Simulation summary

## monoclinic zirconium oxide (space group P2_1/c), Y on the Zr site, charge 0, spin 1/2, about C1 symmetry, nucleus: O with 3 Zr at 2.05 to 2.17 Å, 2.77 Å from the atom with the most spin
r²SCAN on HSE06 geometries results
remark: a lower, rearranged state exists; in a test radical the isotropic part was over 25% off the all-electron value
isotropic hyperfine interaction with the oxygen-17 nucleus: -13.5 MHz
anisotropic ¹⁷O hyperfine coupling constant b (A∥ = a + 2b): -12.8 MHz

## tetragonal rutile tin(IV) oxide, Sb on the Sn site complexed with In on the Sn site, energetically preferred configuration in each charge state
HSE06 hybrid DFT results
remark: not checked against measurements
V_rel (q = 0): 1.3 Å³
strain derivative of the formation energy in charge state 0 under tensile biaxial strain in the (001) plane: -14 meV/%
slope of defect formation energy vs. axial tensile strain, uniaxial stress in the [100] direction, q = 0: -3 meV/%

## molybdenum hemicarbide (Mo2C) (space group Pbcn), ζ-Fe2N type, a < c < b, shear system (100)[001] with the other five stress components relaxed
r2SCAN meta-GGA results
initial shear modulus: 177 GPa

## non-crystalline In–Ga–Zn oxide with [In]:[Ga]:[Zn] = 3:1:1, In atom (with a share of the trapped electrons; neighbours O at 2.15, 2.18, 2.23, 2.53 and 2.65 Å; nearest metal Zn at 3.13 Å; 1.75 Å from the defect) at an O vacancy (charge 0; the missing O was bonded to 2 In and 2 Zn; nearest metals In at 1.6 Å, In at 1.8 Å, Zn at 2.3 Å, Zn at 2.5 Å and Zn at 3.2 Å)
LAK ΔSCF on r²SCAN geometries results
remark: not checked against measurements; a learned potential made the glass; includes a lasting rearrangement of the glass
In 3d core-level shift (CLS) from the mean In binding energy in the pristine film: -0.06 eV

## gaseous TeF, name: tellurium monofluoride
G0W0@ωB97X-D3(BJ)//ωB97X-D3(BJ) results
remark: not checked against measurements
ionisation energy of occupied level 1, counted from the highest, degenerate levels grouped: 8.8 eV
ionisation energy of occupied level 2, counted from the highest, degenerate levels grouped: 9.2 eV
ionisation energy of occupied level 3, counted from the highest, degenerate levels grouped: 10.2 eV
ionisation energy of occupied level 4, counted from the highest, degenerate levels grouped: 14.8 eV
ionisation energy of occupied level 5, counted from the highest, degenerate levels grouped: 14.9 eV
ionisation energy of occupied level 6, counted from the highest, degenerate levels grouped: 15.2 eV

## near-interfacial oxygen vacancy in the SiO2/GaN(1-100) system, a-SiO2, distance to interface 1: 4.5 Å, site coordination: 2 Si, EF = E_VBM(GaN), reference: O2 molecule
r2SCAN meta-GGA results
remark: one site in one model; not checked against measurements
formation energy for a defect charge of +1: 5.63 eV
formation energy for a defect charge of 0: 5.55 eV

## bare tetragonal SrTiO3(001), TiO2-ended, ordered monolayer of the alcohol C18H38O (R-OH → RO* + H*, R = octadecyl, H* on a surface anion), 3.3 molecules per nm², 1 per cell
rev-vdW-DF2 results
remark: this kind of calculation missed its lab check
monolayer thickness d between the uppermost atoms of the uncoated substrate and of the molecules, neglecting H: 15.1 Å

## Au (space group Fm-3m), free-standing 2.05 nm diameter [110] nanowire, 55 atoms per repeat
RPBE on rescaled r²SCAN geometries results
density of states at the Fermi level: 0.302 states/(eV atom)

## second transition state in the aqueous cleavage of the Si-N bond of Si(NHSiH3)F2-NHSiH3 (a silicon nitride cluster model) by H3PO4 with H3O⁺, 3 further explicit waters, etchant at 1 mol/L, its parts already together, associative path; at this point: Si-N breaks
ωB97M-V/SMD//B3LYP-D4 results
remark: the vibrations don't confirm a saddle
IAO-derived charge of the silicon center: 2.02 e
leaving-nitrogen IAO charge: -1.02 e

## amorphous In-Ga-Zn oxide (In:Ga:Zn = 10:1:1), In atom (bonded to 5 O; 3.57 Å from the defect) at interstitial H (charge -1; as a hydroxyl; nearest metals In at 2.6 Å, In at 2.6 Å, In at 2.7 Å, In at 2.8 Å and In at 3.1 Å)
r2SCAN meta-GGA results
remark: not checked against measurements; a learned potential made the glass; it may ionize in a larger cell; metals trap two of the electrons, and in HSE06 such forms are almost never as stable as charge +1; without the cell's charged background, about 0.2 eV higher per unit of positive charge; with the core hole its sign may differ
ΔEB(In 1s, initial state) with respect to the pristine-film In average: 0.47 eV
initial-state In 1s core-level binding energy shift relative to the same atom in the defect-free structure: -0.18 eV

## reaction HCOOH* + Cl* → HCOO* + HCl* on Mo(321) precovered with 7.2 Cl per nm², A = 1.11 nm²
RPBE//rev-vdW-DF2 results
remark: the barrier may be too high, as the path starts above the reactants' lowest state; the layer rearranges into a higher form than its reference, and a lower one may exist; it binds differently on the clean surface
transition-state energy relative to that on the clean surface, both referenced to the gas phase: 2.39 eV

## single Ni atom adsorbed on monolayer 1T-PtSe2
HSE06//r²SCAN+rVV10 results
remark: the same calculation in r2SCAN+rVV10 missed its lab check on barriers
Ed (hopping, easiest direction): 0.111 eV

## clean monoclinic HfO2(-111) surface, band of the rock of CH3 bonded to Si (the 3rd highest in wavenumber of 3 such; one mode per cell) at the reacting site after the step SiMe3(NMe2) → SiMe3* + NMe2*, simulation cell of 1.3 nm²
DFT (PBEsol) results
remark: not checked against measurements; the product may have lower forms
IR band intensity per simulation cell (electric field along the surface normal): 0.2 km/mol

## the reaction Ni(dmap)2* + O* → Ni(CH3N(CH3)CH2C(CH3)O)(dmap)* + OH* on Ni(111), dmap: 1-dimethylamino-2-propoxide
harmonic transition-state theory on optB88-vdW//rev-vdW-DF2 results
remark: the same calculation in rev-vdW-DF2 missed its lab check on barriers
lg(k_rev/s⁻¹) at 300 °C, site-normalised, unit coverages: 2.1

## gallium zinc oxide (amorphous, 1 Ga per 5 Zn), O atom (bonded to 1 Ga and 3 Zn at 1.97 to 2.00 Å), defect-free quenched configuration #6
r2SCAN meta-GGA results
remark: such values missed their lab check; a learned potential made the glass; the sign means little, as η is near 1
C_Q(¹⁷O): 2.87 MHz
electric-field-gradient (EFG) asymmetry η: 0.95

## F-covered Si(111) at 5.2 F atoms/nm², starting from the clean (2×2) reconstruction with adatoms and rest atoms, reaction 1/2 F2(g) → F(surface), cell area 1.53 nm²
RPBE//r²SCAN+rVV10 results
remark: r2SCAN+rVV10 missed its lab check on metals; a rebuilt layer, which a real surface needn't reach
mean energy change of the reaction on going from zero to this coverage: -4.32 eV
mean energy of reaction for raising the coverage from 3.9 per nm² to this value: -4.09 eV

## a free-standing (010) film of 6 cation layers cut from polar orthorhombic (Pca21) ZrO2, polar axis c, 2×1 cell, bare, doped with 1 Al for Zr and 1 interstitial H per 54 Å² cell, dopants in the second cation layer
r²SCAN+rVV10 results
remark: this method missed its lab check
dopant segregation energy referenced to the central layers of the film (negative values favour segregation): -0.678 eV per Al

## rhombohedral Bi2Te3 (space group R-3m), Cd on Bi's site
HSE06 hybrid DFT results
remark: this method missed its lab check
highest stable charge state: 0.00 e
minimum stable charge state: -1 e

## single silver adatom at an A-type step, with its square microfacet, on Zn(0001)
r²SCAN+rVV10 results
step-foot site energy referenced to the terrace: -1.021 eV

## initially bare Cu(111), then modified (added H: 4.6 per nm²), recoil ejection of CuH from the surface, kick along the outward normal to the group CuH as a whole with ligands that it shared with its neighbours, which has 9 Cu-Cu, 1 Cu-H and 2 H-Cu bonds to the surface and whose Cu lies 0.91 Å below the highest atom, 0.66 nm² cell at 0 K
r2SCAN meta-GGA results
mean copper-copper bond length to the surface before the kick: 2.55 Å
length of the Cu-H bond anchoring it to the surface prior to recoil: 1.74 Å
average H-Cu bond length to the surface before the kick: 1.72 Å
Cu-H bond length within the group before the kick: 1.74 Å
net Bader charge on the group before the kick: -0.10 e
q_Bader of the kicked Cu (before the kick): 0.17 e

## otherwise clean 2×1-reconstructed Ge(001) under an in-plane strain of +1.5%, reaction SiH2Cl* → SiH2* + Cl* (decomposition of an adsorbed fragment; the group's Cl moves to a surface Ge atom that is three or more bonds from its site, and its Si atom bonds to a surface Ge atom that is two bonds from its site) at the two atoms of one dimer (Ge-SiH2Cl and Ge-Cl), surface supercell of 2.64 nm²
HSE06-D3(BJ)//r²SCAN+rVV10 results
remark: r2SCAN+rVV10 missed its lab check on barriers; a state with two lone dangling bonds may have a lower, spin-polarized form; may be too high, as neighbouring dimers tilt alike at a saddle
energy barrier: 1.13 eV
reverse barrier: 0.67 eV

## adsorbate-free cubic-phase TaN(100) with structural distortion, N atom (bonded to 2 C and Hf) of intact adsorbed Hf(NEtMe)4, surface coverage 0.65 nm⁻²
RPBE ΔSCF on r²SCAN+rVV10 geometries results
remark: not checked against measurements; the thin slab distorts; the surface is metastable, as it has a lower form; the slab is probably too thin, so it may be 0.4 eV off; the hole is probably overscreened in this small cell; a charge-transfer final state, so the main line may lie higher
core-level N 1s binding-energy shift (relative to N bonded to 2 C and Hf in gaseous Hf(NEtMe)4, after adding the adsorbate-free surface's work function): -0.43 eV

## rutile (titanium(IV) oxide), Na on the Ti site, at the chemical-potential limit giving the lowest formation energy, Δμ(Na) = -2.69 eV, Δμ(Ti) = -7.76 eV (elemental references)
r²SCAN with HSE06 band edges results
remark: not checked against measurements
defect formation energy at the valence band maximum (q = -1): 5.76 eV

## cluster of 6 Bi atoms on a WS2 monolayer, lowest-energy 3D or upright configuration
r²SCAN+rVV10 results
minimum Bi-Bi interatomic distance in the cluster: 3.01 Å
shortest distance to a surface S atom: 3.67 Å
Σq_Bader over the cluster atoms: 0.22 e
net Hirshfeld spin moment of the cluster: 0.0 Bohr magnetons
adhesion energy of the cluster to the support, without cluster relaxation energy (positive = attractive): 0.98 eV